Computed values

According to r2SCAN+rVV10, a (001)-oriented surface of GeIrS [P21/c, #14] has a surface energy of 1.42 J/m².
According to r2SCAN+rVV10, a (211)-oriented surface of AgCsSe [P4/nmm, #129] has a surface energy of 0.38 J/m².
According to r2SCAN+rVV10, a (1-10)-oriented surface of NOPF6 [P1, #1] has a surface energy of 0.23 J/m².
According to r²SCAN, a (100)-oriented surface of KCs3Ge [I-43m, #217] has a surface energy of 0.08 J/m².
According to r²SCAN, a (321)-oriented surface of A15 Mo3Ge has a surface energy of 2.66 J/m².
According to r²SCAN, a (100)-oriented surface of Lu2CaO4 [Fd-3m, #227] (remark: may be polar) has a surface energy of 1.69 J/m².
According to r²SCAN, a (111)-oriented surface of LaAsO [P21/m, #11] has a surface energy of 0.61 J/m².
At the r²SCAN level, a (311)-oriented surface of Pt2Zr4N [Fd-3m, #227] shows a surface energy of 2.14 J/m².
At the r²SCAN level, a (011)-oriented surface of V2Hg3O6 [P-1, #2] shows a surface energy of 0.24 J/m².
At the r²SCAN level, a (100)-oriented surface of WCrNi2O8 [P2, #3] shows a surface energy of 1.09 J/m².
According to PBEsol, a (0001)-oriented surface of InPt3Ca2 [R-3m, #166] has a surface energy of 1.09 J/m².
At the r²SCAN level, a (100)-oriented surface of Cd2Te3O8 [P1, #1] shows a surface energy of 0.34 J/m².
According to r²SCAN, the (211) surface of AuCu3-type YIn3 [Pm-3m] has a surface energy of 0.83 J/m².
According to r²SCAN, the (120) surface of V2S5 [P1] (remark: perhaps lowered by a distortion) has a surface energy of 0.27 J/m².
According to r2SCAN+rVV10, the (012) surface of Ga7AlSb4As4 [P2] has a surface energy of 0.77 J/m².
At the r²SCAN level, a (10-1)-oriented surface of Al9GaNiMgTl2F36 [P-1, #2] (remark: may be polar) shows a surface energy of 0.94 J/m².
At the r²SCAN level, a (10-10)-oriented surface of WSiC2 [P63mc, #186] shows a surface energy of 2.53 J/m².
At the PBEsol level, a (100)-oriented surface of Cu3La3P4 [I-43d, #220] (remark: may be polar) shows a surface energy of 0.97 J/m².
At the r2SCAN+rVV10 level, a (010)-oriented surface of ordered InSb0.75P0.25 [Pmm2, #25] shows a surface energy of 0.57 J/m².
At the r²SCAN level, a (110)-oriented surface of MnB [I41/amd, #141] shows a surface energy of 2.54 J/m².
According to r²SCAN, the (710) surface of MgSiAs2 [C222] (remark: may be polar) has a surface energy of 0.74 J/m².
According to r²SCAN, the (103) surface of stannite Cu2ZnSiTe4 [I-42m] has a surface energy of 0.44 J/m².
At the r²SCAN level, a (010)-oriented surface of AlGaCo [Pnma, #62] (no spin) shows a surface energy of 1.70 J/m².
At the r²SCAN level, a (10-14)-oriented surface of Ti3ON [R-3, #148] shows a surface energy of 2.10 J/m².